Calculated properties

When Si_In with added H near the a-HfO2/a-In2O3 interface (3.1 Å deep in a-In2O3, measured from interface 1) is calculated with hybrid DFT (HSE06) (remark: one site in one model; the glass itself may hold the carrier; includes a wider rearrangement of the stack; this method missed its lab check), the transition level above valence band of amorphous In2O3 (+4/+2) is 1.43 eV.